crystal; space group; system; theory; result
ScInN2; R-3m; +1.5% biaxial strain in the (0001) plane; r2SCAN meta-GGA; volume per atom 12.3 Å3/atom
Ge3Hf3N8; R-3m; -; SevenNet-l3i5 (machine-learned potential); "polycrystalline shear modulus in the Voigt-Reuss-Hill approximation 103.0 GPa; VRH-averaged elastic modulus E 260.3 GPa; C11 332.1 GPa; C12 107.6 GPa; C13 108.2 GPa; C33 340.9 GPa"
AlC2Ta2Zr3; P3m1; -; OFR2; DOS near EF (about ±0.2 eV) 0.646 states/eV per atom
C3MgN6Zn2; C2/m; -; r2SCAN meta-GGA; "direction-averaged hole mass mh (harmonic mean) 0.860 m_0; max. Γ phonon freq. (computed cell) 2097 cm⁻¹; mixing energy relative to MgCN2 and ZnCN2 in the R-3m structure 0.882 meV/atom"
KNa2P; Pmmn; +1.5% biaxial strain in the (001) plane, other dimensions held; WC; calculated energy gap 0.27 eV
RbNaCu2Se2; P-3m1; -; GGA-PBEsol; volume per atom 22.5 Å3/atom
CuAu-I AlAs2Ga; -; at 2 GPa; r2SCAN meta-GGA; calculated energy gap 1.54 eV
Cu2PdPt5; I4/mmm; -; EAM (force field); bulk modulus 235 GPa